Computed values

r²SCAN+rVV10 gives SiCl2(ads) on clean Rh(111) (molecularly adsorbed at 1.01 per nm²) (remark: at best metastable, as a reacted form is lower in r2SCAN+rVV10) a shortest bond from adsorbate Si to surface Rh of 2.26 Å, a shortest bond from adsorbate Cl to surface Rh of 2.50 Å and a largest change in Si-Cl bond length on adsorption of 0.096 Å.

rev-vdW-DF2 predicts that SiFI adsorbed on RhSi(011) (MnP type, b < a < c setting) with Si termination has a shortest bond from adsorbate Si to surface Rh of 2.31 Å, a shortest bond from adsorbate I to surface Si of 2.82 Å, a F-Si bond length within the adsorbate of 1.61 Å and a Si-I bond length within the adsorbate of 2.65 Å.